Computed values

With DFT-r2SCAN, we obtain for LaMoN3 (Pna21) a volume of 13.1 Å3/atom.
With OFR2, we obtain for Ge2 Pd9 Si2 Te4 (Cm) a volume of 20.7 Å3/atom.
Calculations on Au2 Ir4 Na1 Sc5 (P4/mmm) with DFT-r2SCAN yield a volume of 17.7 Å3/atom.
With r²SCAN+rVV10, we obtain for CdIn4As4Te (P-3m1) a volume of 29.1 Å3/atom.
With DFT-r2SCAN, we obtain for Mg1 Pd7 Si2 (I4/mmm) a volume of 15.2 Å3/atom.
Calculations on Mn3Pd2 (Pmmm) with r²SCAN+rVV10 yield a volume of 14.6 Å3/atom.
Calculations on V2W2O11 (Amm2) with DFT-r2SCAN yield a volume of 15.6 Å3/atom.
With DFT-r2SCAN, we obtain for Ca2 O4 S2 (Pbcm) a volume of 15.8 Å3/atom.
Calculations on C5 Sb1 Ti6 (P3̄m1) with DFT-r2SCAN yield a volume of 11.7 Å3/atom.
With DFT-HSE06, we obtain for Al6 Ca5 O24 V4 (C2) a volume of 12.4 Å3/atom.
Calculations on As1 S1 Si1 (Pnna) with HSE06+D3 yield a volume of 21.6 Å3/atom.
With DFT-r2SCAN, we obtain for Au1 Ba1 Si1 (P6₃/mmc) a volume of 27.2 Å3/atom.